{"formula": "ordered Sn₀.₅Ge₀.₅Te", "sg": "Pmc2₁", "case": "two-dimensional crystal, 3 layers", "xc": "MGGAC", "remark": "doubtful", "ionization potential [eV]": 4.03}
{"formula": "Ba₂SrFeO₆", "sg": "I4/m", "case": "(100) surface plane, 11.8 Å film", "xc": "HSEsol", "net magnetic moment [μB per atom]": 0.40}
{"formula": "PtAuBi₂", "sg": "R3̄m", "case": "neutral missing gold atom, 28-atom cell, from the pure elements", "xc": "AM05", "remark": "doubtful: it includes the strain energy of another functional's geometry", "formation energy [eV]": -0.25}
{"formula": "Pt₂Ni₃Cu₅", "sg": "P6̄m2", "case": "gold substitutional on nickel (site 2 of 2), 11.1% Au", "xc": "r2SCAN", "remark": "doubtful", "largest spin moment on one atom [μB]": 0.391}
{"formula": "MnSnSe₄", "sg": "C2/m", "xc": "LDA", "density of states within about 0.2 eV of the Fermi level [states/eV per atom]": 0.369, "spin polarisation near the Fermi level [%]": -14.92, "largest spin moment on one atom [μB]": 2.676}
{"formula": "phi-AgIn₂", "sg": "I4/mcm", "case": "hafnium substitutional on indium, 1 in 16", "xc": "optB88-vdW", "density of states within about 0.4 eV of the Fermi level [states/eV per atom]": 0.443}
{"formula": "ScHf₃Te₈", "sg": "C2/m", "case": "two-dimensional crystal, 1 layer", "xc": "LDA", "remark": "doubtful: it includes the strain energy of another functional's geometry", "formation energy [eV per atom]": -0.74}
{"formula": "Zr₅CdPb₃", "sg": "P6₃/mcm", "xc": "BEEF-vdW", "formation energy [eV per atom]": -0.19}
{"formula": "BeCd3S4", "sg": "I-42m", "case": "Br substituting for S, 12.5% Br", "xc": "r2SCAN", "lattice constant a [Å]": 5.755, "lattice constant c [Å]": 11.24, "mean distance from the doped site to its nearest neighbour [Å]": 2.500, "change in volume per atom [%]": 5.448}
{"formula": "Nb₂Ti₃C₅", "sg": "R3̄m", "case": "neutral missing titanium atom (site 1 of 2), 40-atom cell", "xc": "r²SCAN+SOC", "remark": "doubtful: the cell's symmetry or starting geometry may have kept it from a lower structure", "density of states within about 0.4 eV of the Fermi level [states/eV per atom]": 0.260}
{"formula": "Ti₂Fe", "sg": "I4/mmm", "case": "(110) surface plane, 6.3 Å film", "xc": "HSE06", "work function [eV]": 4.16}
{"formula": "famatinite-type Cu₃AsSe₄", "case": "chromium substitutional on arsenic, 1 in 4", "xc": "HISS", "net spin moment of the cell [μB]": 1.687, "largest spin moment on one atom [μB]": 3.046}